| crystal | symmetry | case | functional | E_exf (HSE06+TS) [meV/Å^2] |
|---|---|---|---|---|
| tungsten sulfide (W26S53) | Cm, no. 8 | scheme: MBD-FI, parts: layers | HSE06+TS (on r2SCAN+D4's structures) | 28.2 |
| BeTe2O3F4 | Pmn21, no. 31 | scheme: MBD-FI, parts: layers | HSE06+TS (on r2SCAN+D3's structures) | 59.7 |
| HfS2 | P63/mmc | scheme: MBD-FI, parts: layers | HSE06+TS (on r2SCAN+rVV10's structures, with its gain from restacking) | 27.7 |